Computed values

| Formula | Space group | System | Functional | Remark | ¹⁷O quadrupole coupling constant [MHz] | Spin density integrated over the atom's Voronoi cell [electrons] |
|---|---|---|---|---|---|---|
| sapphire (aluminum(III) oxide) | - | carbon-vacancy pair (C_{Al}–V_{Al}), charge +1, spin 3/2, about C1 symmetry, nucleus: O with 4 Al at 1.87 to 2.01 Å, 6.79 Å from the atom with the most spin | r2SCAN on HSE06 geometries | a state with opposed spins is lower; the ground state is unsure | 3.09 | 0.137 |
| InGaZnO4 | P2/m | vacancy of Ga next to a vacancy of O, Ga and Zn ordered in rows, charge 0, spin 1/2, on the O site with 2 Ga and 2 Zn at a mean 1.99 Å, about C1 symmetry, nucleus: O with 3 In at 2.10 to 2.11 Å, 3.1 Å from the atom with the most spin | r2SCAN on HSE06 geometries | - | 2.60 | 0.049 |